{"compound": "Pb₂HfNbO₆", "space_group": "No. 123", "method": "MACE-MPA-0 (machine-learned potential)", "lowest zone-center optical phonon frequency (negative if imaginary) [cm^-1]": -84.53}
{"compound": "YSc2N3", "space_group": "I4/mmm", "system": "+2.4% biaxial strain in the (001) plane", "method": "r2SCAN", "lowest zone-center optical phonon frequency (negative if imaginary) [cm^-1]": 70.54}
{"compound": "InGaAlN₃", "space_group": "No. 44", "method": "PBE", "lowest zone-center optical phonon frequency (negative if imaginary) [cm^-1]": 132.0}
{"compound": "Sc₂In₂YN₅", "space_group": "No. 44", "method": "SevenNet-0 (machine-learned potential)", "lowest zone-center optical phonon frequency (negative if imaginary) [cm^-1]": 101.5}
{"compound": "GaAlAsSb", "space_group": "R3m", "system": "+2% uniaxial strain along [0001]", "method": "PET-OMat-S (machine-learned potential)", "lowest zone-center optical phonon frequency (negative if imaginary) [cm^-1]": 59.19}
{"compound": "MoSSe", "space_group": "P-6m2", "system": "+1.6% biaxial strain in the (0001) plane, other dimensions held", "method": "PBE+D3(BJ)", "lowest zone-center optical phonon frequency (negative if imaginary) [cm^-1]": 29.37}
{"compound": "Hf3Zr4Pb", "space_group": "Pmm2", "method": "MACE-MPA-0 (machine-learned potential)", "lowest zone-center optical phonon frequency (negative if imaginary) [cm^-1]": 43.22}
{"compound": "antifluorite lithium selenide", "method": "PBEsol", "lowest zone-center optical phonon frequency (negative if imaginary) [cm^-1]": 288.0, "direction-averaged optical dielectric constant": 4.428, "directionally averaged long-wavelength refractive index": 2.104, "linear birefringence (e-ray index minus o-ray index)": 0.000}
{"compound": "MgZnO2", "space_group": "Pmn21", "system": "-0.8% biaxial strain in the (001) plane", "method": "PBE", "lowest zone-center optical phonon frequency (negative if imaginary) [cm^-1]": 108.5, "direction-averaged optical dielectric constant": 3.722, "directionally averaged long-wavelength refractive index": 1.929}
{"compound": "InGa₂As₂Sb", "space_group": "No. 44", "system": "+1% biaxial strain in the (001) plane", "method": "PBEsol", "lowest zone-center optical phonon frequency (negative if imaginary) [cm^-1]": 45.10}
{"compound": "HgZn₄S₅", "space_group": "No. 160", "method": "Stillinger-Weber (force field)", "lowest zone-center optical phonon frequency (negative if imaginary) [cm^-1]": 38.09}
{"compound": "CoAl₂", "space_group": "No. 164", "method": "MEAM (force field)", "remark": "doubtful: it relaxed to a cell whose proportions differ from the given one's by over 8%", "lowest zone-center optical phonon frequency (negative if imaginary) [cm^-1]": 232.5}
{"compound": "Ta₅TiC₆", "space_group": "No. 12", "method": "PET-MAD-S 1.6 (machine-learned potential)", "lowest zone-center optical phonon frequency (negative if imaginary) [cm^-1]": 85.77}
{"compound": "ScInN₂", "space_group": "No. 187", "system": "+1.2% uniaxial strain along [0001]", "method": "PET-OMat-S (machine-learned potential)", "lowest zone-center optical phonon frequency (negative if imaginary) [cm^-1]": 62.30}
{"compound": "Li₃Cu₅", "space_group": "No. 156", "method": "PET-OMat-S (machine-learned potential)", "lowest zone-center optical phonon frequency (negative if imaginary) [cm^-1]": 31.12}
{"compound": "Ru₃Ti", "space_group": "No. 71", "method": "PET-MAD-S 1.6 (machine-learned potential)", "lowest zone-center optical phonon frequency (negative if imaginary) [cm^-1]": -79.64}